Calculations on Cd₆MgTe₇ (#160) with PET-MAD-S 1.6+D3(BJ) (machine-learned potential) (remark: without LO-TO splitting) yield a top zone-centre optical mode of 280 1/cm.
Calculations on Co₂MnPt₈ (#12) ((100) in-plane biaxial strain of -2%) with PBEsol+DMFT yield a calculated energy band gap of 0.00 eV.
Calculations on AlNiPdSiSr (#28) (same cell size and shape as SrNiPdGaSi) with HSE06 hybrid DFT yield a density of states N(E) averaged over approximately E_F ± 0.4 eV of 0.468 states/eV per atom.
With r2SCAN meta-GGA, we obtain for Sr2Zn3Al5 (P-4m2) (-3% biaxial strain in the (110) plane) (remark: doubtful) a density of states N(E) averaged over approximately E_F ± 0.2 eV of 0.321 states/eV per atom.